Calculated properties

When a Ga atom (bonded to 4 O at 1.83 to 1.86 Å) in a-InGaZnO (In:Ga:Zn = 2:1:1) (quenched structure 5, no defects) is calculated with LAK on r2SCAN geometries (remark: such values missed their lab check; a learned potential made the glass), the ⁷¹Ga quadrupole coupling constant (C_Q) is 8.1 MHz.

When t-HfO2:Ca (P42/nmc) with 6.25% Ca on the cation sublattice and 3.12% charge-compensating V_O on the O sublattice (lattice-matched to the polar phase's (111) plane under 0% biaxial strain, own minimum-energy orientation, cation disorder from a single Hf30Ca2O62 SQS) is calculated with DFT-r2SCAN (remark: not checked against measurements; the tetragonal cell is distorted, and is tetragonal only on average), the shortest cell edge in the pseudocubic setting is 5.105 angstrom, the middle pseudocubic lattice parameter is 5.131 angstrom and the longest edge of the pseudocubic cell is 5.163 angstrom.

We ran DFT-r2SCAN on a freestanding 1.21 nm (110) film of cubic nickel monoaluminide (NiAl) (space group Pm-3m) (thickness: 6 atomic layers, top-side adsorbate: ordered O at 8.6 atoms/nm², temperature: 300 K, transport direction: [001]) (remark: not checked against measurements) and found that its ballistic conductance per unit width at E − EF = -0.2 eV is 12.3 G₀/nm, its ballistic conductance per unit width at E − EF = -0.1 eV is 12.3 G₀/nm, its ballistic conductance per unit width at E − EF = +0.1 eV is 11.9 G₀/nm and its ballistic conductance per unit width at E − EF = +0.2 eV is 12.7 G₀/nm.

When one Ne atom in hydrogenated amorphous carbon (a-C:H) with 36% H (modelled as C96H54) (at one cell's lowest site, centred 2.71 Å from the nearest atom of the undisturbed glass, closest contact Ne to H 2.72 Å) is calculated with PBE0-D3(BJ) on r2SCAN+rVV10 geometries (remark: not checked against measurements; the glass is a bond-switching model), the binding energy of the dissolved species in the host (free gas as zero, negative if bound) is -0.09 eV.